Crystal & Space group & System & Theory & Remark & Result \\
\hline
gas-phase dissociative electron attachment e⁻ + GaMeF2 → GaF2⁻ + CH3 & - & - & CCSD(T)//ωB97X-D3(BJ) & not checked against measurements & thermochemical threshold energy at 0 K 0.47 eV \\
gaseous TeH(NEtMe) & - & name: (ethylmethylamido)hydridotellurium & ωB97M-V without VV10//ωB97X-D3(BJ) & not checked against measurements & mean static electronic polarizability 13.2 Å³ \\
low-density amorphous structure of InGaZnO$_{4}$ at 5.24 grams per cubic centimetre & - & O atom (neighbours Ga at 2.00 Å (which has 5 O), Zn at 2.03 Å (5 O), Zn at 2.08 Å (4 O), In at 2.10 Å (4 O); 2.91 Å from the defect) at an O vacancy (charge +2; the missing O was bonded to 1 In, 1 Ga and 1 Zn; nearest metals In at 2.6 Å, Zn at 2.9 Å and Zn at 3.4 Å) & HSE06 on r2SCAN geometries & such values missed their lab check; a learned potential made the glass; includes a lasting rearrangement of the glass & quadrupole coupling C_Q of ¹⁷O -2.46 MHz; field-gradient asymmetry η 0.53 \\
HfZrO4 & P-1 & Si on Hf's site, an ordered alloy & r2SCAN with HSE06 band edges & a further charge may be stable & lowest stable charge -2 e \\
Y-substituted polar orthorhombic Hf$_{0.5}$Zr$_{0.5}$O$_{2}$ with Y on 12.5% of cation sites and 3.12% of the O sites vacant to compensate it & - & (111)-oriented film, ε = +2% (biaxial), one Hf$_{14}$Zr$_{14}$Y$_{4}$O$_{62}$ special quasirandom structure, monodomain, x1 along the long cell axis, x3 along P referenced to fluorite & r2SCAN+rVV10 & the polar phase is strongly distorted & clamped-ion piezoelectric constant e33 0.47 C/m²; internal-strain part of the piezoelectric constant e33 -0.86 C/m²; clamped-ion elastic constant C33 413 GPa \\
product complex of the gas-phase protolysis Ir(acac)(CO)2 + N2H4 → Ir(NH2NH)(CO)2 + Hacac & - & singlet; Hacac: acetylacetone (enol), acac: acetylacetonate & r2SCAN-D4//ωB97X-D3(BJ) & not checked against measurements & enthalpy at 298 K relative to the separated reactants 29.2 kJ/mol \\
the aqueous cleavage of the Si-C bond of Si(CH3)2(OH)-CH3 (a cluster model of a low-k organosilicate) by HF & - & 3 further explicit waters, etchant at 1 mol/L, dissociative path & PBE0-D3(BJ)/SMD//B3LYP-D4 & this method missed its lab check & Gibbs energy of the reactant complex relative to the separated reactants (25 °C) 17.1 kJ/mol; Gibbs energy of the first transition state relative to the separated reactants (Si-C breaks and H transfer, 25 °C) 152.9 kJ/mol; Gibbs energy of the intermediate relative to the separated reactants (with the bond broken and nothing in its place, 25 °C) 116.5 kJ/mol; Gibbs energy of the second transition state relative to the separated reactants (Si-F forms, 25 °C) 144.6 kJ/mol; Gibbs energy of the product complex relative to the separated reactants (25 °C) -92.7 kJ/mol \\
InP & - & Fe-on-In substitution, spin magnetic moments of 5 and 4 μB in charge states 0 and -1, respectively & HISS & this level is far from its measurements; such values missed their lab check & vertical emission energy if radiative (electron capture at charge 0) 1.17 eV; vertical photoionization energy (electron release from charge -1) 1.46 eV; vertical emission energy if radiative (hole capture at charge -1) 0.27 eV; vertical photoionization energy (hole release from charge 0) 0.56 eV \\
aqueous cleavage of the In-O bond of In(OH)2(H2O)-OZn(OH)(H2O)2 (a cluster model of an oxide of In, Ga, Zn or Sn, such as IGZO or ITO) by OH⁻ & - & 1 M etchant, +3 explicit H2O, hydrolytic cleavage & r2SCAN-D4/SMD//B3LYP-D4 & this method missed its lab check; the change with temperature is unreliable; the metal has fewer neighbors than in many solids, so may react far more easily than its film; the metal may hold too few waters; ωB97M-V's barriers on metals are below measured ones; forms with a further bridge, which can be much lower, were left out & log10 of the Eyring rate per bond in s⁻¹ (80 °C, 1 mol/L of etchant) 6.8 \\
SiH3(NMe2) adsorbed on bare C54-TiSi2(001) & - & 0.64 intact molecules per nm² & r2SCAN+rVV10 & the thin slab distorts; the surface is metastable, as it has a lower form & deformation energy of the surface 0.41 eV; deformation energy of the adsorbate 3.02 eV; interaction energy of the deformed adsorbate and surface -5.14 eV; nonlocal dispersion term of the adsorption energy -0.45 eV \\
Ruddlesden-Popper phase Ca$_{4}$Zr$_{3}$O$_{10}$ & - & vanishing stress tensor & r2SCAN+rVV10 & not checked against measurements; the Ruddlesden-Popper cell can't hold tilts that may lower it & energy relative to 3 perovskite CaZrO3 + 1 rock-salt CaO 345.9 meV per formula unit \\
vacant O site near the boundary between non-crystalline Al$_{2}$O$_{3}$ and non-crystalline InGaZn$_{4}$O$_{7}$ & - & site in the amorphous Al$_{2}$O$_{3}$ film, 2.1 Å off interface 2, CN = 3 (Al), electron chemical potential at the a-InGaZn$_{4}$O$_{7}$ VBM, with respect to O$_{2}$ molecules & HSE06 & one site in one model; not converged with the cell's size; not checked against measurements & formation energy (charge +1) 3.66 eV; formation energy (charge 0) 5.81 eV \\
P substituting for Ti at the coincidence interface of C54 TiSi2(001) with Si-terminated 3C-SiC(111) & - & substituting for Ti 1.0 Å from the interface plane, one solute atom per 0.59 nm², matched at 3:7 surface cells, rotated by 10.7°, SiC strained by 1.6% and 1%, with a the shortest axis and c the longest & r²SCAN & not checked against measurements; an idealized interface, with no sites tried inside the SiC; the two sides sheared, so it depends on the coverage; the solute relaxes over 1 Å off that site & segregation energy from a substitutional site in bulk TiSi2 (negative if bound) -2.91 eV \\
the reaction CCCC* → 2 C2* on Al-terminated Al3Ta(110) & - & - & optB88-vdW//rev-vdW-DF2 & not checked against measurements & reaction energy (each species adsorbed separately) 0.43 eV \\
gaseous BMe3(PMe3) & - & - & PBE0-D3(BJ) & - & dipole moment 4.91 D; HOMO energy -7.11 eV; calculated HOMO-LUMO gap 6.67 eV; zero-point energy 602.1 kJ/mol; standard entropy at 298 K 450 J/(mol K); harmonic wavenumber of the strongest infrared band 3074 cm-1 \\
thermal ALD of Ru on Ru(0001) from Ru(EtCp)2, then CH3OH & - & doses: 10 Pa for 2 s then 100 Pa for 10 s, with 5 s purges & a mean-field microkinetic model on r2SCAN+rVV10//rev-vdW-DF2 (worse than guessing on published processes) & this model missed its lab check; the model has no sink for the precursor's carbon, so any that stays limits growth; no growth of Ru, with solid C favoured; that may be false, as this functional puts deposition too far uphill & net Ru growth per cycle (100 °C) 0.00 atoms/nm²; net Ru growth per cycle (200 °C) 0.00 atoms/nm²; net Ru growth per cycle (300 °C) 0.00 atoms/nm²; net Ru growth per cycle (400 °C) 0.00 atoms/nm² \\
tetragonal GeO$_{2}$ & - & Zr-on-Ge substitution, minimum-energy configuration at every charge state & HSE06 & not checked against measurements & relaxation volume (charge 0) 10.7 Å³; slope of the formation energy with tensile biaxial strain in the (001) plane (charge 0) -163 meV/%; slope of the formation energy with tensile strain under uniaxial stress along [100] (charge 0) -45 meV/% \\
the gas-phase reaction In(iPr)3 → InH(iPr)2 + propene & - & - & transition-state theory on ωB97M(2)//PBE0-D3(BJ) & not checked against measurements & log10 of the high-pressure rate constant in s⁻¹ (200 °C) -3.7; log10 of the high-pressure rate constant in s⁻¹ (300 °C) -0.9; log10 of the high-pressure rate constant in s⁻¹ (400 °C) 1.1 \\
titanium–gold neutral-atom pair in isolation & - & pair energy minus the sum of the isolated-atom energies, lowest state found & scalar-relativistic LDA & not checked against measurements & interaction energy (2.2 Å apart) -3.477 eV \\
gaseous Zr(OtBu) & - & name: (tert-butoxo)zirconium & ωB97M-V//ωB97X-D3(BJ) & - & Zr 5s share of the orbital emptied by vertical ionization 87 %; Zr 4d share of the orbital emptied by vertical ionization 9 %; share of the orbital emptied by vertical ionization that lies outside the free atoms' occupied shells 4 %; root-mean-square radius of the orbital emptied by vertical ionization 2.1 Å \\
glassy phosphosilicate network of composition Si$_{32}$P$_{4}$O$_{74}$ with 0.125 P atoms per Si & - & reaction P-O + NH3 → P-NH2 + H-O of one molecule with one P-O bond, lowest value found among bonds of this type & r2SCAN on r2SCAN+rVV10 geometries & barely checked against measurements; the glass is a bond-switching model; probably about 0.2 eV too low, to judge by coupled cluster on molecules; a higher saddle may lie on the way & transition-state energy (relative to the free gas and the empty glass) 1.28 eV \\
gaseous Cu(acac)(CNMe) & - & name: (acetylacetonato)(methyl isocyanide)copper & r2SCAN-D4//ωB97X-D3(BJ) & not checked against measurements; the ion is at best metastable; a dipole-bound anion wouldn't show in this basis & adiabatic electron affinity 0.12 eV \\
Ruddlesden-Popper phase Ca$_{4}$Ti$_{3}$O$_{10}$ & - & stress-free, space group P21/c, the ideal Ruddlesden-Popper cell's axes a ≤ b, single domain at 0 K and fixed strain & LDA & the same calculation in r2SCAN+rVV10 missed its lab check; the Ruddlesden-Popper cell can't hold tilts that may lower it & lowest principal static permittivity 31.1; middle principal static permittivity 99.6; highest principal static permittivity 113 \\
gas-phase dissociative electron attachment e⁻ + InH3(SMe2) → InH2(SMe2)⁻ + H & - & - & PBE0-D3(BJ)//ωB97X-D3(BJ) & not checked against measurements & thermochemical threshold energy at 0 K 1.97 eV \\
gas-phase ligand exchange Mo(CH2CHCH2)Cp(CO)2 + BH3 → MoHCp(CO)2 + BH2CH2CHCH2 & - & - & r2SCAN-D4//ωB97X-D3(BJ) & not checked against measurements & transition-state enthalpy at 298 K (relative to the separated reactants, singlet path, step 1 of 2) 34.7 kJ/mol \\
Si$_{3}$N$_{4}$ & #176 & β-Si$_{3}$N$_{4}$-type lattice, compressed along [2-1-10], other strains unconstrained & RPBE & the structure may change to another form before the highest stress & true compressive stress (at 16% compressive strain) 36.0 GPa; true compressive stress (at 16.2% compressive strain) 36.4 GPa; true compressive stress (at 16.5% compressive strain) 37.2 GPa; true compressive stress (at 17% compressive strain) 38.3 GPa; true compressive stress (at 17.5% compressive strain) 39.4 GPa; true compressive stress (at 18% compressive strain) 39.9 GPa \\
gaseous Fe(C6H6) & - & name: (benzene)iron & ωB97M-V without VV10//ωB97X-D3(BJ) & not checked against measurements; spin-contaminated & mean static electronic polarizability 13.4 Å³ \\
Nb$_{2}$AlC MAX phase & - & structure optimized with r2SCAN & PBEsol + Boltzmann transport with a constant mean free path & not checked against measurements & transverse orbital magnetoresistance Δρ/ρ (averaged over three axes, with field times mean free path at 100 T nm) 0.80 %; transverse orbital magnetoresistance Δρ/ρ (averaged over three axes, with field times mean free path at 1000 T nm) 27 %; longitudinal orbital magnetoresistance Δρ/ρ (averaged over three axes, with field times mean free path at 100 T nm) 0.46 %; longitudinal orbital magnetoresistance Δρ/ρ (averaged over three axes, with field times mean free path at 1000 T nm) 12 % \\
gas-phase dissociation CF3CH2CHF2⁻ (rearranged) → CF3CH2CHF + F⁻ & - & parent molecule: 1,1,1,3,3-pentafluoropropane & ωB97M-V//ωB97X-D3(BJ) & not checked against measurements; the ion is at best metastable & dissociation energy at 0 K 1.35 eV \\
argon–indium neutral-atom pair in isolation & - & pair energy minus the sum of the isolated-atom energies, lowest state found & scalar-relativistic Hartree-Fock & not checked against measurements & interaction energy (0.6 Å apart) 946.0 eV; interaction energy (0.7 Å apart) 560.9 eV; interaction energy (0.8 Å apart) 340.3 eV; interaction energy (0.9 Å apart) 216.8 eV; interaction energy (1 Å apart) 144.5 eV; interaction energy (1.1 Å apart) 99.30 eV \\
Cu(111) (clean surface) & - & reaction Ru(EtCp)2 → Ru(EtCp)* + EtCp* (Ru(EtCp)2 = bis(ethylcyclopentadienyl)ruthenium) at a full inhibitor layer of butylamine (bound by BuNH2 → C4H10N* + ½ H2; 6.1 per nm²), 1.48 nm² surface unit cell & r2SCAN+rVV10 & not checked against measurements; a surface atom is drawn up, over an unknown barrier; from a constrained structure, not a true saddle; its electronic state is in doubt & transition-state energy (relative to the separated reactants) 4.27 eV; activation barrier (from the adsorbed state) 4.69 eV; shift of the transition-state energy by the inhibitor (inhibited less uninhibited surface, each at its best site) 4.41 eV \\
hcp Ti(0001) / C54 TiSi2(001) junction & - & written from lowest layer to highest, supercell of 19:7 surface cells, strained by no more than 0.9%, each crystal's close-packed rows at 11° to those just beneath, a-axis shortest, c-axis longest & PBEsol + Landauer transport & the same calculation in r2SCAN missed its lab check on sharp joins of pure metals; an idealized interface; may not be converged; its magnetic state is unsure & specific resistance 3.46 fΩ m²; mean electron reflection probability (incident from the lower Ti) 72.7 %; mean electron reflection probability (incident from the upper TiSi2) 62.8 %; Landauer conductance per area 0.1960 ×10¹⁵ S/m² \\